{"formula": "MoSeTe", "sg": "Pmmn", "xc": "DFT-PBE", "remark": "doubtful: it includes the strain energy of another functional's geometry", "total energy with respect to the Pm-ordered phase [meV/atom]": -9.942}